At the HISS + transition-state theory with r2SCAN prefactors level, a-In-Ga-Sn-O (In:Ga:Sn = 1:1:1) containing an H_i defect (site mean) (remark: a learned potential made the glass; not checked against measurements) shows a log10 of the lowest-barrier hop's rate per second (charge +1, the proton moves to another O, at 100 °C) of 1.6, a log10 of the lowest-barrier hop's rate per second (charge +1, the proton moves to another O, at 250 °C) of 4.9 and a log10 of the lowest-barrier hop's rate per second (charge +1, the proton moves to another O, at 400 °C) of 6.7.
At the r2SCAN+rVV10 level, the reaction Zn-O + NH3 → Zn-NH2 + H-O of one molecule with one Zn-O bond in InGaZnO4 in the amorphous state (at one 1.95 Å bond picked for a low transition state and for a low product, with the attacked Zn bonded to 4 O, and the leaving O to 2 Zn, 1 Ga and 1 In at angles of 90°, 104° and 157° to the bond, at the transition state) (remark: a learned potential made the glass; other bonds change too; the attacked bond doesn't fully break; a higher saddle may lie on the way) shows a distance from the attacked Zn to the leaving O of 2.13 Å, a distance from the attacked Zn to the molecule's N of 2.19 Å, a distance from the molecule's N to the transferred H of 2.07 Å and a distance from the leaving O to the transferred H of 0.98 Å.
According to HSE06 (relaxed in HSE06), interstitial O in amorphous Ga-Zn oxide (Ga:Zn = 1:2) (Fermi level at the conduction band minimum, against ½O2) (remark: a learned potential made the glass; not checked against measurements, and a related check on crystals missed) has a standard deviation over sites of the formation energy (charge 0) of 0.28 eV, a standard deviation over sites of the formation energy (charge -1) of 0.28 eV and a standard deviation over sites of the formation energy (charge -2) of 0.26 eV.
At the PBEsol on r2SCAN geometries level, Ge replacing B in titanium diboride (space group P6/mmm) (remark: not checked against measurements; may not be converged with the cell's size) shows a solution energy (against bulk Ge and bulk B) of 4.30 eV.